DFT results

alpha-Al2O3 [R-3c], Sn on Al's site, charge -1, atom: Al with 6 O at 1.90 to 1.93 Å, 3.0 Å from the defect by r²SCAN ΔSCF (remark: such values missed their lab check, which had only other elements) -> Al 2p binding energy shift with respect to the pristine bulk -0.57 eV, initial-state component of the aluminum 2p XPS chemical shift, referenced to the defect-free host -0.53 eV, final-state term of the Al 2p CLS (referenced to the defect-free bulk) -0.04 eV
w-aluminium nitride, vacancy-S pair (V(Al)–S(N)), charge -2, atom: Al with 3 N at 1.87 to 1.88 Å and 1 S at 2.20 Å, 2.2 Å from the defect by r²SCAN ΔSCF (remark: such values missed their lab check, which had only other elements) -> Al 2p binding energy shift with respect to the pristine bulk -0.73 eV, initial-state component of the aluminum 2p XPS chemical shift, referenced to the defect-free host -0.58 eV, final-state term of the Al 2p CLS (referenced to the defect-free bulk) -0.15 eV
amorphous Al2O3 on amorphous SiO2, Al atom (bonded to 1 H at 1.66 Å and 5 O at 1.84 to 2.23 Å; bonded to the added H; 2.0 Å into the amorphous Al2O3 from the interface) at interstitial H (charge -1; 1.5 Å into the amorphous Al2O3 from the interface) in a stack by HSE06 ΔSCF (remark: atoms' shifts narrowly missed their lab check; one small model of the interface; the frozen core made Al's shifts 12% off in test molecules) -> Al 2p core-level shift with respect to the mean binding energy in the interior of a-Al2O3 without the defect -0.58 eV